With DFT (PBE), we obtain for Cu4 Gd1 Pt1 [F4̄3m] a formation energy of -0.38 eV per atom. With HSE06 hybrid DFT, we obtain for La3SnN [Pm-3m] a formation energy of -1.08 eV per atom. With r²SCANh, we obtain for ZrO2 [P42/nmc] a formation energy of -3.75 eV per atom. Experiment gives ZrO2 (monoclinic, P21/c) a formation enthalpy of -258.1 kcal/mol, or -3.731 eV/atom. Calculations on Mo1 O7 P2 [C2] with r2SCAN meta-GGA yield a formation energy of -2.22 eV per atom. With r2SCAN meta-GGA, we obtain for Al1 Be2 F7 [R3̄m] a formation energy of -3.63 eV per atom. Calculations on Ba1 Gd2 Se4 [Fd3̄m] with r2SCAN meta-GGA yield a formation energy of -2.15 eV per atom. Calculations on F2 Li1 O2 Ru1 [P4̄2₁m] with r2SCAN meta-GGA yield a formation energy of -1.96 eV per atom. Calculations on Ba2InS3Cl [Amm2] with r²SCAN+rVV10 yield a formation energy of -1.99 eV per atom. With r2SCAN meta-GGA, we obtain for Th2S3-type titanium(III) oxide a formation energy of -3.16 eV per atom. Measurements on Ti2O3 (β, R-3c) find a formation enthalpy of -1520.9 kJ/mol, or -3.1526 eV/atom (298 K). With r2SCAN meta-GGA, we obtain for bcc tin a formation energy of 0.25 eV per atom. In the lab, Sn (grey, Fd-3m) shows a formation enthalpy of -2.1 kJ/mol (298 K). Calculations on TlTaB2O6 [Pmn21] with HSE06 hybrid DFT yield a formation energy of -2.46 eV per atom. Calculations on Ba2MgH6 [P-3m1] with r2SCAN meta-GGA yield a formation energy of -0.57 eV per atom. Calculations on Ag1 Al1 Cs1 F6 [C2/c] with r2SCAN meta-GGA yield a formation energy of -2.89 eV per atom. Calculations on VRhPd2 [P4/mmm] with r2SCAN meta-GGA yield a formation energy of -0.26 eV per atom. Calculations on B2 C1 Ni2 Ti1 [I4/mmm] with r2SCAN meta-GGA yield a formation energy of -0.32 eV per atom. With r2SCAN meta-GGA, we obtain for Cd1 Ru1 Zr2 [Fm3̄m] a formation energy of -0.24 eV per atom. With r2SCAN meta-GGA, we obtain for LiMgAlH6 [P-421m] a formation energy of -0.23 eV per atom. When LiMgAlH6 (P321) is measured, the formation enthalpy is -186.4 kJ/mol, or -0.2147 eV/atom. Calculations on Cd1 Mg1 Pd1 [P3̄m1] with r2SCAN meta-GGA yield a formation energy of -0.46 eV per atom. Calculations on F7 Fe2 Rb1 [Pmc2₁] with r²SCAN+U yield a formation energy of -2.75 eV per atom. Calculations on As2 Li2 Si1 [P2₁2₁2₁] with r2SCAN meta-GGA yield a formation energy of -0.54 eV per atom. With r²SCAN+rVV10, we obtain for As3 Cs1 Pt1 [Cmcm] a formation energy of -0.20 eV per atom. Calculations on RbRuBrF5 [P21/m] with r2SCAN meta-GGA yield a formation energy of -2.10 eV per atom. Calculations on BaPdSi [P213] with DFT (PBE) yield a formation energy of -0.74 eV per atom. With r²SCAN+D4, we obtain for I1 Ir1 Te1 [P3̄] a formation energy of -0.20 eV per atom. With HSE06 hybrid DFT, we obtain for Tl₂GeF₆ (thallium hexafluorogermanate) [P3̄m1] a formation energy of -2.35 eV per atom. Calculations on Cd1 Hg1 Se2 [P2₁2₁2₁] with r²SCAN+rVV10 yield a formation energy of -0.44 eV per atom. With DFT (PBE), we obtain for ScBeSi2 [P4/nmm] a formation energy of -0.40 eV per atom. Calculations on B6 Sc1 Ta1 V1 [P6̄m2] (spin polarisation off) with r2SCAN meta-GGA yield a formation energy of -0.84 eV per atom. With DFT (PBE), we obtain for TaWB3 [Cmcm] a formation energy of -0.55 eV per atom. With r2SCAN meta-GGA, we obtain for Mn1 P1 Rh1 Ru1 [P4/nmm] a formation energy of -0.39 eV per atom. With r2SCAN meta-GGA, we obtain for CsCuThS3 [Cmcm] a formation energy of -1.72 eV per atom. Calculations on tetragonal TmAgTe₂ with HSEsol yield a formation energy of -1.08 eV per atom.